Relaxed structures from a DFT study of interstitial H in amorphous Ga-Sn-Zn oxide (Ga:Sn:Zn = 1:2:4)

They can include metastable forms and reference structures, such as a clean host or a free molecule. Learned potentials proposed many of the starting structures, and made any amorphous part.

A periodic cell (Ga10HO95Sn20Zn40, charge +1), relaxed in r2SCAN:
166
Lattice="12.7507 0 0 0 12.7507 0 0 0 12.7507" pbc="T T T"
O 4.277 11.936 0.103
O 7.277 6.639 0.237
Sn 9.246 6.726 0.213
O 4.194 7.255 0.497
Zn 0.72 8.72 0.467
O 0.206 2.049 0.562
Ga 3.771 0.862 0.667
Zn 8.646 0.654 0.792
O 11.018 7.541 0.833
Ga 5.673 10.877 0.817
O 10.13 2.011 0.919
O 2.493 4.186 0.857
Zn 10.97 11.073 0.861
Zn 0.796 0.244 1.018
O 10.091 4.984 1.021
Sn 4.146 5.309 1.002
O 2.167 9.868 1.069
Zn 6.596 3.209 1.251
Sn 12.078 5.786 1.284
O 7.237 9.479 1.29
O 5.122 1.815 1.381
O 0.852 7.061 1.685
Zn 3.512 8.59 1.687
O 6.796 12.09 1.668
O 2.467 0.43 1.918
O 12.419 11.749 1.888
Zn 6.865 7.546 1.968
Zn 11.735 2.465 2.066
O 5.736 4.672 2.056
O 7.64 1.806 2.162
O 9.991 9.884 2.235
O 4.711 10.062 2.168
O 8.807 7.062 2.358
O 12.59 4.232 2.526
Sn 8.253 10.84 2.486
Zn 3.147 11.294 2.561
O 9.324 12.54 2.553
Zn 1.871 4.344 2.836
Zn 9.234 5.176 2.862
O 3.431 5.56 2.869
Sn 5.984 0.814 2.954
Sn 10.43 8.143 3.059
O 11.109 6.206 3.331
O 12.367 8.897 3.272
Ga 12.738 10.777 3.392
O 3.037 8.248 3.539
Sn 1.18 7.629 3.636
O 4.418 12.542 3.582
Sn 9.051 1.548 3.687
O 11.076 1.848 3.72
O 8.727 3.629 3.725
Zn 4.728 4.061 3.737
O 5.986 7.613 3.688
Zn 2.989 1.115 3.772
Zn 5.6 9.591 3.863
O 1.8 10.812 3.913
O 2.815 3.133 4.095
Zn 4.218 6.811 4.09
O 5.52 2.369 4.208
O 7.354 10.386 4.152
O 1.107 5.794 4.355
O 7.298 0.558 4.633
Sn 12.083 4.987 4.682
O 11.812 11.365 4.838
O 9.916 8.573 4.955
O 4.94 5.38 5.295
O 1.906 0.919 5.377
O 0.16 3.282 5.417
Zn 6.606 6.757 5.373
O 4.482 9.867 5.408
Ga 11.226 2.236 5.553
Zn 8.615 4.264 5.554
O 1.373 8.342 5.562
Sn 2.524 9.968 5.643
O 9.463 1.504 5.731
O 8.415 6.246 5.727
Zn 7.443 11.603 5.661
Zn 0.426 12.48 5.682
Ga 6.328 1.906 5.791
O 10.579 4.053 5.759
Zn 10.747 10.192 5.865
Sn 2.062 2.811 5.973
O 11.731 6.275 6.28
O 7.122 3.444 6.418
Sn 9.873 7.37 6.614
O 11.828 0.797 6.699
O 1.351 11.138 6.706
O 4.127 2.682 6.778
Ga 4.331 4.589 6.832
O 9.219 11.127 6.814
Zn 0.29 7.575 6.904
O 5.629 7.624 6.874
Zn 9.863 0.164 7.092
O 2.448 4.64 7.134
O 6.654 10.574 7.08
O 5.978 0.764 7.188
O 11.359 8.781 7.159
Ga 5.195 9.472 7.156
Zn 11.231 4.753 7.653
O 3.406 9.754 7.746
O 1.229 2.406 7.863
Ga 8.123 10.198 8.123
Zn 7.109 4.068 8.193
O 9.784 5.975 8.169
O 8.782 8.419 8.21
Ga 12.396 1.521 8.286
O 11.128 2.885 8.308
O 5.423 5.038 8.265
Zn 2.188 11.419 8.35
Sn 4.634 1.446 8.437
O 1.033 7.694 8.681
Sn 5.756 6.998 8.772
Zn 12.09 9.233 8.862
Sn 1.715 4.002 9.002
O 5.995 8.979 9.047
O 3.224 0.116 9.096
O 9.913 0.561 9.073
O 12.533 5.013 9.228
Zn 2.477 8.879 9.257
Ga 9.741 2.372 9.395
O 8.099 3.106 9.409
O 0.383 0.311 9.467
O 3.455 2.799 9.492
O 0.942 10.315 9.499
O 8.024 11.146 9.715
H 3.389 6.293 9.798
O 3.986 7.128 9.768
Sn 9.245 7.067 9.755
O 7.276 6.321 9.891
O 10.949 10.589 9.961
O 5.742 1.186 10.143
O 11.387 7.662 10.116
O 2.234 5.445 10.23
Sn 0.494 6.619 10.323
Sn 2.049 1.107 10.45
Zn 5.21 9.768 10.509
O 0.982 2.821 10.586
Sn 9.583 12.029 10.664
Zn 6.626 12.291 10.7
Zn 11.281 4.587 10.793
Sn 12.666 11.427 10.801
Zn 7.211 2.234 10.909
O 3.409 9.588 10.912
O 10.428 2.907 11.046
Zn 4.103 3.324 11.245
O 9.662 5.7 11.205
O 9.075 8.289 11.476
Zn 10.896 9.043 11.474
O 8.191 0.59 11.574
Zn 6.757 5.358 11.625
Zn 3.312 7.712 11.637
O 1.377 7.79 11.612
O 11.295 12.655 11.641
O 6.305 10.647 11.777
O 1.492 12.323 11.78
O 4.902 4.825 11.905
O 3.186 1.793 11.955
O 12.608 5.219 12.13
Zn 11.44 1.704 12.182
Zn 7.965 9.695 12.209
O 7.457 3.579 12.277
O 12.269 10.04 12.332
Zn 2.776 10.83 12.264
Zn 1.188 3.551 12.42
O 9.361 11.034 12.476
Zn 9.334 3.475 12.696

A periodic cell (Ga10HO95Sn20Zn40, charge +1), relaxed in HSE06:
166
Lattice="12.7507 0 0 0 12.7507 0 0 0 12.7507" pbc="T T T"
O 4.266 11.917 0.128
Sn 9.259 6.735 0.212
O 7.302 6.636 0.251
Zn 0.716 8.715 0.442
O 4.167 7.233 0.494
O 0.187 2.039 0.567
Ga 3.769 0.849 0.671
Zn 8.636 0.668 0.806
Ga 5.679 10.88 0.823
O 10.113 2.025 0.917
O 2.505 4.167 0.853
O 11.012 7.538 0.854
Zn 10.983 11.033 0.863
Zn 0.791 0.242 1.033
O 10.092 4.998 1.015
Sn 4.134 5.302 1.009
O 2.163 9.852 1.057
Zn 6.572 3.19 1.243
Sn 12.073 5.795 1.294
O 7.254 9.495 1.292
O 5.128 1.78 1.385
O 0.834 7.066 1.693
Zn 3.508 8.584 1.684
O 6.799 12.085 1.683
O 2.466 0.432 1.92
O 12.425 11.726 1.892
Zn 6.896 7.566 1.98
Zn 11.715 2.486 2.064
O 5.704 4.646 2.055
O 7.632 1.803 2.186
O 4.72 10.047 2.16
O 9.983 9.88 2.254
O 8.823 7.069 2.362
O 12.584 4.248 2.525
Sn 8.254 10.843 2.494
Zn 3.155 11.29 2.551
O 9.308 12.542 2.562
Zn 1.868 4.344 2.838
Zn 9.251 5.174 2.853
O 3.417 5.563 2.862
Sn 5.985 0.806 2.965
Sn 10.431 8.138 3.065
O 11.105 6.203 3.341
O 12.362 8.888 3.286
Ga 12.747 10.767 3.4
O 3.031 8.236 3.535
Sn 1.18 7.636 3.629
O 4.422 12.538 3.574
Sn 9.045 1.549 3.692
O 11.063 1.845 3.712
O 8.74 3.625 3.72
Zn 4.722 4.05 3.747
O 5.99 7.607 3.691
Zn 2.995 1.115 3.784
Zn 5.596 9.583 3.865
O 1.81 10.794 3.906
O 2.811 3.144 4.109
Zn 4.222 6.8 4.079
O 7.355 10.383 4.145
O 5.505 2.345 4.217
O 1.086 5.817 4.357
O 7.295 0.555 4.638
Sn 12.081 4.999 4.689
O 11.835 11.349 4.85
O 9.92 8.552 4.957
O 4.937 5.374 5.3
O 1.893 0.948 5.374
O 0.163 3.299 5.406
Zn 6.607 6.76 5.383
O 4.479 9.854 5.419
Ga 11.227 2.241 5.536
Zn 8.62 4.265 5.543
O 1.381 8.355 5.551
Sn 2.532 9.967 5.63
O 9.47 1.498 5.717
Zn 7.444 11.587 5.661
Zn 0.431 12.485 5.694
Ga 6.329 1.894 5.791
O 10.589 4.052 5.752
O 8.417 6.248 5.754
Zn 10.737 10.183 5.857
Sn 2.057 2.826 5.973
O 11.722 6.273 6.283
O 7.141 3.418 6.412
Sn 9.876 7.367 6.623
O 11.832 0.818 6.697
O 1.407 11.162 6.687
O 4.102 2.693 6.792
Ga 4.325 4.592 6.837
O 9.221 11.133 6.813
Zn 0.287 7.585 6.882
O 5.636 7.624 6.888
Zn 9.868 0.175 7.096
O 2.446 4.645 7.14
O 6.659 10.563 7.09
O 5.941 0.778 7.191
O 11.354 8.775 7.154
Ga 5.197 9.466 7.168
Zn 11.229 4.755 7.659
O 3.416 9.758 7.754
O 1.224 2.434 7.859
Ga 8.136 10.198 8.12
Zn 7.111 4.051 8.179
O 5.44 5.046 8.249
O 9.792 5.992 8.18
O 8.795 8.421 8.217
Ga 12.404 1.541 8.28
O 11.128 2.888 8.319
Zn 2.221 11.416 8.345
Sn 4.619 1.462 8.443
O 1.017 7.716 8.671
Sn 5.763 6.995 8.772
Zn 12.097 9.235 8.854
Sn 1.731 4.004 9.005
O 3.206 0.152 9.096
O 9.896 0.568 9.078
O 5.985 8.965 9.054
O 12.536 5.014 9.239
Zn 2.476 8.884 9.255
Ga 9.748 2.376 9.404
O 8.106 3.104 9.406
O 0.374 0.341 9.479
O 3.471 2.828 9.486
O 0.944 10.342 9.488
O 8.042 11.144 9.712
H 3.398 6.294 9.777
O 3.999 7.114 9.76
Sn 9.24 7.069 9.76
O 7.276 6.337 9.896
O 10.96 10.608 9.939
O 5.749 1.183 10.121
O 11.383 7.663 10.111
O 2.221 5.467 10.201
Sn 0.487 6.629 10.29
Sn 2.039 1.107 10.461
Zn 5.208 9.746 10.524
O 1.02 2.832 10.59
Sn 9.591 12.032 10.657
Zn 6.643 12.291 10.684
Zn 11.286 4.602 10.81
Sn 12.665 11.439 10.786
Zn 7.222 2.223 10.898
O 3.406 9.564 10.918
O 10.434 2.918 11.048
O 9.664 5.716 11.209
Zn 4.084 3.325 11.258
Zn 10.875 9.08 11.431
O 9.072 8.281 11.474
O 8.202 0.575 11.577
Zn 6.751 5.362 11.647
Zn 3.294 7.68 11.628
O 1.358 7.768 11.595
O 11.295 12.658 11.616
O 6.299 10.652 11.778
O 1.487 12.319 11.766
O 3.204 1.762 11.943
O 4.898 4.818 11.926
Zn 11.415 1.694 12.192
O 12.601 5.212 12.161
Zn 7.967 9.706 12.206
O 7.448 3.567 12.278
O 12.272 10.045 12.301
Zn 2.772 10.821 12.258
Zn 1.157 3.56 12.442
O 9.397 11.004 12.439
Zn 9.329 3.492 12.685

A periodic cell (Ga10HO95Sn20Zn40, charge -1), relaxed in r2SCAN:
166
Lattice="12.7507 0 0 0 12.7507 0 0 0 12.7507" pbc="T T T"
O 4.292 11.985 0.094
O 7.259 6.58 0.235
Sn 9.229 6.699 0.198
Zn 0.846 8.738 0.286
O 4.061 7.13 0.391
O 0.178 2.041 0.591
Ga 3.736 0.882 0.664
Zn 8.636 0.69 0.817
Ga 5.639 10.87 0.784
Zn 10.983 11.028 0.829
O 10.102 2.046 0.919
O 2.477 4.195 0.88
O 10.957 7.548 0.866
O 2.237 9.957 0.894
Zn 0.779 0.205 0.97
O 10.067 4.968 1.024
Sn 4.166 5.261 1.072
Zn 6.589 3.183 1.237
Sn 12.055 5.814 1.286
O 7.264 9.439 1.314
O 5.082 1.834 1.402
Zn 3.487 8.567 1.474
O 0.824 7.122 1.604
O 6.766 12.067 1.663
O 2.431 0.42 1.907
O 12.393 11.739 1.899
Zn 6.875 7.516 1.968
Zn 11.7 2.471 2.069
O 5.774 4.653 2.083
O 4.684 10.01 2.092
O 7.608 1.798 2.18
O 9.998 9.913 2.271
O 8.784 7.034 2.371
O 12.569 4.242 2.51
Sn 8.238 10.838 2.476
Zn 3.109 11.251 2.492
O 9.297 12.549 2.55
Zn 1.848 4.325 2.855
Zn 9.213 5.153 2.871
O 3.456 5.489 2.927
Sn 5.949 0.802 2.962
Sn 10.404 8.141 3.045
O 11.095 6.206 3.327
O 3.025 8.215 3.347
O 12.333 8.909 3.284
Ga 12.698 10.795 3.425
O 4.376 12.522 3.543
Sn 1.169 7.672 3.568
Sn 9.013 1.548 3.717
O 11.042 1.846 3.722
O 5.984 7.598 3.678
Zn 2.925 1.082 3.769
O 8.695 3.623 3.761
Zn 4.7 4.051 3.811
Zn 5.606 9.581 3.755
O 1.776 10.791 3.895
O 2.782 3.114 4.102
Zn 4.194 6.851 4.059
O 7.33 10.4 4.146
O 5.501 2.361 4.221
O 1.088 5.829 4.282
O 7.281 0.553 4.631
Sn 12.083 4.994 4.67
O 9.886 8.573 4.943
O 11.848 11.336 4.932
O 4.422 9.875 5.24
O 4.897 5.444 5.317
O 1.846 0.934 5.368
O 0.158 3.289 5.394
Zn 6.602 6.733 5.376
O 1.404 8.348 5.506
Ga 11.218 2.23 5.553
Zn 8.601 4.252 5.611
O 10.577 4.051 5.749
O 8.426 6.24 5.71
Sn 2.488 10.013 5.672
Zn 7.478 11.597 5.688
O 9.455 1.486 5.751
Ga 6.296 1.902 5.814
Zn 0.442 12.451 5.831
Zn 10.649 10.213 5.889
Sn 2.058 2.808 6.006
O 11.755 6.278 6.26
O 7.115 3.423 6.457
Sn 9.884 7.37 6.605
O 11.802 0.808 6.722
O 4.043 2.793 6.782
O 9.14 11.112 6.845
O 1.517 11.233 6.846
Ga 4.238 4.699 6.876
Zn 0.328 7.588 6.876
O 5.738 7.724 6.865
Ga 5.158 9.499 6.917
Zn 9.82 0.137 7.134
O 5.856 0.733 7.134
O 11.386 8.779 7.11
O 6.576 10.606 7.066
O 2.362 4.737 7.181
Zn 11.257 4.757 7.636
O 3.437 9.59 7.626
O 1.162 2.485 7.875
O 5.358 5.249 8.228
O 9.829 5.97 8.15
O 8.855 8.394 8.196
Ga 12.362 1.559 8.3
O 11.097 2.919 8.316
Zn 6.879 3.938 8.276
Ga 7.891 10.058 8.257
Sn 4.707 1.56 8.516
O 1.067 7.662 8.639
Zn 2.471 11.242 8.56
Sn 5.832 7.127 8.79
Zn 12.037 9.283 8.818
O 3.176 0.271 9.012
H 5.647 3.011 8.992
Sn 1.68 4.074 9.046
O 9.902 0.582 9.1
O 12.53 5.067 9.231
O 6.444 9.019 9.175
Ga 9.723 2.397 9.408
Zn 2.508 8.769 9.38
O 0.297 0.377 9.512
O 8.093 3.107 9.466
O 0.832 10.299 9.46
O 3.291 2.841 9.561
Sn 9.248 7.02 9.743
O 7.98 11.194 9.73
O 7.304 6.258 9.876
O 4.274 7.659 9.931
O 10.898 10.627 9.936
O 11.377 7.713 10.12
O 5.684 0.991 10.287
Sn 0.459 6.705 10.319
O 3.363 10.334 10.32
Sn 2.01 1.174 10.403
O 2.176 5.479 10.364
Zn 5.078 9.572 10.381
O 0.87 2.866 10.615
Sn 9.54 12.029 10.675
Zn 11.346 4.553 10.801
Sn 12.645 11.449 10.769
Zn 6.51 12.116 10.764
Zn 7.158 2.114 10.873
O 10.448 2.901 11.058
O 9.701 5.668 11.204
Zn 4.051 3.341 11.255
Zn 3.355 6.737 11.361
O 1.597 7.882 11.431
Zn 10.783 9.146 11.443
O 9.034 8.226 11.457
Zn 6.747 5.315 11.58
O 8.18 0.526 11.65
O 11.253 12.611 11.711
O 6.182 10.449 11.781
O 1.446 12.382 11.763
O 4.834 4.88 11.875
O 3.105 1.837 11.986
O 12.604 5.3 12.137
Zn 2.847 10.892 12.063
Zn 11.426 1.678 12.193
O 7.404 3.528 12.245
Zn 7.884 9.613 12.177
O 12.277 10.013 12.287
Zn 1.187 3.523 12.444
O 9.388 10.858 12.401
Zn 9.3 3.483 12.641

A periodic cell (Ga10HO95Sn20Zn40, charge -1), relaxed in HSE06:
166
Lattice="12.7507 0 0 0 12.7507 0 0 0 12.7507" pbc="T T T"
O 4.284 11.972 0.112
Sn 9.244 6.707 0.198
O 7.287 6.577 0.252
Zn 0.845 8.742 0.267
O 4.041 7.11 0.395
O 0.16 2.036 0.593
Ga 3.734 0.872 0.668
Zn 8.631 0.695 0.823
Ga 5.643 10.872 0.787
Zn 10.998 10.993 0.835
O 10.087 2.055 0.911
O 2.485 4.175 0.878
O 10.956 7.543 0.88
O 2.243 9.944 0.877
Zn 0.776 0.208 0.98
O 10.071 4.982 1.019
Sn 4.149 5.253 1.074
Zn 6.57 3.165 1.232
Sn 12.053 5.823 1.296
O 7.281 9.452 1.314
O 5.091 1.801 1.403
Zn 3.484 8.56 1.478
O 0.808 7.129 1.616
O 6.769 12.06 1.673
O 2.431 0.421 1.909
O 12.402 11.72 1.906
Zn 6.906 7.538 1.981
Zn 11.681 2.491 2.064
O 5.739 4.627 2.076
O 4.696 9.996 2.083
O 7.603 1.792 2.197
O 9.99 9.903 2.283
O 8.803 7.041 2.378
O 12.563 4.257 2.51
Sn 8.242 10.839 2.477
Zn 3.114 11.245 2.48
O 9.284 12.548 2.56
Zn 1.844 4.325 2.859
Zn 9.233 5.151 2.862
O 3.443 5.491 2.92
Sn 5.952 0.793 2.966
Sn 10.407 8.137 3.056
O 11.094 6.205 3.336
O 3.017 8.205 3.349
O 12.33 8.901 3.296
Ga 12.71 10.787 3.435
O 4.382 12.517 3.532
Sn 1.168 7.678 3.567
Sn 9.008 1.547 3.719
O 11.029 1.845 3.712
O 5.988 7.592 3.682
Zn 2.934 1.079 3.78
O 8.707 3.619 3.753
Zn 4.692 4.042 3.817
Zn 5.603 9.576 3.757
O 1.787 10.776 3.894
Zn 4.199 6.839 4.049
O 2.778 3.123 4.115
O 7.337 10.393 4.132
O 5.484 2.335 4.225
O 1.067 5.85 4.286
O 7.279 0.548 4.631
Sn 12.081 5.004 4.678
O 11.87 11.321 4.943
O 9.895 8.552 4.95
O 4.892 5.435 5.322
O 4.424 9.865 5.25
O 1.836 0.958 5.366
O 0.161 3.305 5.383
Zn 6.599 6.735 5.388
Ga 11.219 2.232 5.535
O 1.406 8.361 5.498
Zn 8.603 4.252 5.598
O 9.463 1.478 5.734
O 10.586 4.048 5.741
O 8.425 6.241 5.741
Sn 2.499 10.008 5.666
Zn 7.494 11.573 5.678
Ga 6.291 1.883 5.809
Zn 0.452 12.453 5.842
Zn 10.651 10.202 5.889
Sn 2.053 2.82 6.006
O 11.743 6.274 6.263
O 7.129 3.391 6.443
Sn 9.884 7.367 6.618
O 11.808 0.828 6.719
O 4.016 2.803 6.796
O 9.147 11.117 6.839
O 1.564 11.247 6.827
Ga 4.232 4.702 6.885
Zn 0.321 7.593 6.857
O 5.737 7.72 6.879
Ga 5.163 9.492 6.928
Zn 9.827 0.144 7.136
O 5.816 0.743 7.136
O 11.379 8.769 7.117
O 6.583 10.596 7.062
O 2.363 4.746 7.198
Zn 11.249 4.758 7.642
O 3.442 9.584 7.621
O 1.154 2.513 7.866
O 5.378 5.253 8.215
O 9.837 5.988 8.166
O 8.857 8.393 8.206
Ga 12.368 1.578 8.294
O 11.095 2.922 8.326
Zn 6.877 3.906 8.253
Ga 7.888 10.053 8.258
Sn 4.691 1.565 8.52
O 1.055 7.686 8.629
Zn 2.481 11.251 8.56
Sn 5.838 7.123 8.792
Zn 12.05 9.283 8.819
O 3.165 0.29 9.027
H 5.62 3.017 9.002
Sn 1.685 4.075 9.049
O 9.886 0.586 9.103
O 12.537 5.072 9.239
O 6.428 9.019 9.156
Ga 9.726 2.397 9.417
Zn 2.531 8.764 9.351
O 0.829 10.332 9.449
O 0.295 0.405 9.516
O 8.095 3.1 9.459
O 3.285 2.848 9.561
O 7.996 11.182 9.732
Sn 9.242 7.026 9.751
O 7.303 6.287 9.892
O 4.284 7.643 9.928
O 10.904 10.641 9.925
O 11.383 7.709 10.123
O 5.69 0.988 10.265
O 2.163 5.492 10.344
Sn 0.461 6.716 10.288
O 3.367 10.32 10.314
Sn 2.004 1.183 10.413
Zn 5.082 9.554 10.396
O 0.891 2.876 10.616
Sn 9.546 12.031 10.669
Zn 11.349 4.573 10.814
Sn 12.641 11.466 10.755
Zn 6.529 12.119 10.753
Zn 7.163 2.11 10.864
O 10.45 2.917 11.057
O 9.703 5.687 11.208
Zn 4.037 3.338 11.262
Zn 3.344 6.738 11.36
O 1.58 7.867 11.42
Zn 10.78 9.167 11.413
O 9.04 8.224 11.459
O 8.187 0.515 11.645
Zn 6.741 5.322 11.603
O 1.437 12.387 11.749
O 11.251 12.619 11.683
O 6.182 10.454 11.784
O 4.829 4.87 11.891
O 3.119 1.813 11.978
Zn 2.843 10.902 12.05
Zn 11.407 1.676 12.196
O 7.398 3.521 12.247
O 12.602 5.285 12.168
Zn 7.895 9.627 12.177
O 12.28 10.026 12.265
O 9.41 10.855 12.384
Zn 1.15 3.541 12.459
Zn 9.297 3.497 12.631

A periodic cell (Ga10HO95Sn20Zn40, charge +1), relaxed in r2SCAN:
166
Lattice="12.7507 0 0 0 12.7507 0 0 0 12.7507" pbc="T T T"
O 4.291 11.972 0.043
O 7.256 6.629 0.209
Sn 9.225 6.709 0.201
Zn 0.821 8.708 0.299
O 4.072 7.036 0.393
O 0.184 2.026 0.568
Ga 3.74 0.835 0.701
Zn 8.61 0.64 0.817
O 10.968 7.54 0.839
Ga 5.643 10.865 0.753
Zn 10.94 11.034 0.829
O 10.1 1.991 0.937
O 2.487 4.096 0.932
O 2.24 9.899 0.884
Zn 0.74 0.194 1.002
O 10.058 4.972 1.033
Sn 4.177 5.153 1.06
Zn 6.627 3.168 1.267
Sn 12.044 5.792 1.305
O 7.237 9.442 1.254
O 5.08 1.819 1.419
Zn 3.504 8.503 1.444
O 0.822 7.097 1.606
O 6.76 12.071 1.646
O 2.418 0.339 1.897
Zn 6.865 7.532 1.95
O 12.368 11.712 1.898
O 4.68 9.979 2.044
Zn 11.718 2.447 2.074
O 5.811 4.639 2.098
O 7.612 1.77 2.208
O 9.982 9.882 2.242
O 8.778 7.031 2.364
Sn 8.229 10.818 2.423
O 12.553 4.222 2.548
Zn 3.088 11.165 2.467
O 9.299 12.52 2.568
Zn 1.849 4.293 2.853
Zn 9.189 5.147 2.861
O 3.485 5.416 2.937
Sn 5.955 0.785 2.985
Sn 10.398 8.131 3.046
O 11.094 6.207 3.326
O 3.024 8.189 3.317
O 12.327 8.887 3.296
Ga 12.684 10.771 3.419
O 4.398 12.462 3.519
Sn 1.172 7.652 3.568
Zn 2.927 0.977 3.725
Sn 9.052 1.511 3.707
O 11.076 1.812 3.735
O 5.989 7.606 3.669
Zn 5.588 9.591 3.723
O 8.73 3.595 3.75
Zn 4.735 4.027 3.809
O 1.763 10.769 3.892
Zn 4.209 6.833 3.999
O 2.771 3.009 4.054
O 7.328 10.379 4.101
O 5.505 2.338 4.274
O 1.109 5.806 4.298
O 7.294 0.534 4.678
Sn 12.089 4.994 4.662
O 9.856 8.559 4.941
O 11.809 11.323 4.912
O 4.418 9.846 5.225
O 4.915 5.456 5.311
O 1.873 0.778 5.357
O 0.179 3.282 5.397
Zn 6.607 6.766 5.359
O 1.423 8.327 5.504
Ga 11.22 2.224 5.561
Zn 8.643 4.26 5.573
O 8.407 6.23 5.735
Sn 2.487 10.002 5.665
Zn 7.529 11.517 5.654
O 9.465 1.478 5.761
Ga 6.437 1.919 5.804
O 10.61 4.046 5.752
Zn 10.598 10.206 5.845
Sn 2.02 2.647 5.891
Zn 0.387 12.377 5.851
O 11.759 6.284 6.269
O 7.147 3.474 6.468
Sn 9.875 7.354 6.6
O 11.857 0.843 6.742
O 3.857 2.956 6.819
Ga 4.333 4.782 6.895
Zn 0.285 7.673 6.879
O 5.719 7.688 6.906
Ga 5.156 9.474 6.896
O 9.143 11.114 6.857
O 1.479 11.178 6.863
O 11.376 8.787 7.087
O 6.565 10.596 7.06
Zn 9.827 0.143 7.16
O 5.819 0.918 7.208
O 2.56 5.216 7.562
O 3.444 9.59 7.619
Zn 11.308 4.782 7.658
O 1.248 2.626 7.841
H 2.285 6.146 7.782
Zn 7.163 4.211 8.234
O 9.816 5.948 8.153
O 8.874 8.41 8.201
Ga 12.457 1.622 8.296
O 11.152 2.937 8.326
O 5.478 5.173 8.277
Ga 7.875 10.078 8.279
Sn 4.528 1.608 8.462
O 1.286 7.457 8.531
Zn 2.411 11.208 8.567
Sn 5.857 7.124 8.835
Zn 11.861 9.387 8.788
O 3.105 0.298 9.031
O 9.882 0.593 9.107
Sn 1.788 4.065 9.187
O 6.489 9.006 9.227
O 12.584 5.042 9.267
Zn 2.542 8.745 9.346
Ga 9.766 2.407 9.396
O 8.111 3.111 9.387
O 0.745 10.24 9.445
O 0.3 0.371 9.502
O 3.539 3.013 9.525
Sn 9.262 7.039 9.738
O 7.906 11.305 9.692
O 7.342 6.215 9.866
O 4.282 7.646 9.941
O 10.806 10.603 9.983
O 11.424 7.724 10.05
O 5.619 1.342 10.243
Sn 0.491 6.726 10.268
Zn 5.085 9.642 10.345
O 3.336 10.351 10.282
Sn 1.964 1.058 10.522
O 2.152 5.465 10.529
O 0.976 2.814 10.612
Sn 9.481 12.057 10.684
Zn 11.348 4.58 10.829
Sn 12.586 11.409 10.771
Zn 6.468 12.304 10.78
Zn 7.266 2.24 10.885
O 10.447 2.912 11.061
O 9.74 5.716 11.203
Zn 4.417 3.015 11.277
Zn 3.342 6.753 11.389
O 1.581 7.935 11.389
O 9.056 8.266 11.447
Zn 10.842 9.043 11.479
O 8.094 0.589 11.622
Zn 6.725 5.33 11.627
O 6.188 10.552 11.721
O 11.225 12.616 11.674
O 1.394 12.296 11.794
O 4.887 4.709 11.908
O 3.148 1.754 11.976
Zn 7.875 9.659 12.121
Zn 2.843 10.833 12.067
Zn 11.412 1.667 12.199
O 12.61 5.222 12.193
O 7.465 3.571 12.29
O 12.244 10.005 12.308
Zn 1.185 3.565 12.451
O 9.272 11.014 12.487
Zn 9.345 3.469 12.698
